## potassium sodium niobate (KNaNb₂O₆) [R3, rhombohedral]
LAK results
remark: doubtful: it includes the strain energy of another functional's geometry
formation energy referenced to the R3c phases of NaNbO₃ and KNbO₃: 19.55 meV atom⁻¹